Computed values

GGA-PBEsol run on AgBr4CoCu [I-4, tetragonal], +3% axial strain in the [110] direction finished: largest spin moment on one atom = 2.284 μB, energy relative to the unstrained cell = 1.272 meV/atom, uniaxial stress, positive in tension = 0.528 GPa
r²SCAN run on SSeSn4Te2 [R3m, rhombohedral], +2.4% isotropic strain within the (11-20) plane (remark: doubtful: the cells may differ in a second way, such as a distortion that only some of them made, so their differences needn't come from the stated change) finished: lowest optical phonon at the zone centre (negative if imaginary) = 27.97 cm⁻¹
r²SCAN run on SnPbTi2O6 [P4mm] finished: volume = 13.3 Å³/atom
PET-OMat-S (machine-learned potential) run on AgLa3N3 [P4/mmm, tetragonal] finished: elastic constant C44 = 45.28 GPa, Poisson's ratio (Hill average) = 0.287, longitudinal speed of sound in a polycrystal = 4.896 km/s, transverse speed of sound in a polycrystal = 2.674 km/s, elastic Debye temperature = 334.0 K